DFT results

With PET-OMat-S (machine-learned potential), we obtain for ordered Zn0.5Cd0.5SiO3 (Cm) (-0.75% biaxial strain in the (010) plane) a strain energy per atom of 1.375 meV per atom and a direction-averaged in-plane stress σip (positive for tension) of -2.971 GPa.

Calculations on a sheet of MoSeTe (+3.6% biaxial strain in its plane) with PBEsol yield a conduction band minimum below the vacuum level of 4.2 eV.

Calculations on Cd4PtRh (I4/mmm) with PBEsol yield a calculated density of 10.03 g/cm^3, a ⟨dNN⟩ of 2.723 Å, a unit-cell edge length a of 6.469 Å, a cell parameter along the c axis of 5.912 Å and an average Pt-site bond length (10 nearest neighbors) of 2.770 Å.

In the lab, InAs (F-43m) shows a shear modulus of 28 GPa and a Young's modulus of 74 GPa. With r2SCAN, we obtain for wurtzite InAs (P6_3mc) a Hill-averaged shear modulus GH of 28.02 GPa, a VRH Young's modulus of 72.17 GPa, a c11 of 97.73 GPa, a c12 of 42.07 GPa, a c13 of 29.37 GPa and a c33 of 112.9 GPa.

With PBEsol, we obtain for W2NbGe3Si3 (I4mm) a N(E) within ~0.2 eV of EF of 0.251 states/eV per atom.

With LDA, we obtain for tetragonal SnO (+1.5% biaxial strain in the (001) plane) a lowest zone-center optical phonon frequency (negative if imaginary) of 110.5 cm-1.

Calculations on Mg6SnZnSe8 (C2/m) with GLLB-SC yield an average electron effective mass of 0.33 m_e.

With MACE-MPA-0 (machine-learned potential), we obtain for TiSiN2O (Cm) a ΔHf of -1.8 eV/atom.

With PBE, we obtain for Mo3MnP4 (P-6m2) a total magnetic moment per atom of 0.1 Bohr magnetons per atom.

Calculations on corundum-type In2O3 (R-3c) with RPBE (remark: doubtful: it includes the strain energy of another functional's geometry) yield a relative energy vs. the Pbcn polymorph of -26.63 meV per atom.

Calculations on Ti3SiSe8 (C2/m) with SevenNet-0 (machine-learned potential) yield a bulk modulus of 39 GPa.

With r2SCAN, we obtain for Sc3Ga2N5 (I4/mmm) (remark: doubtful: it includes the strain energy of another functional's geometry) a ΔHf of -1.4 eV/atom.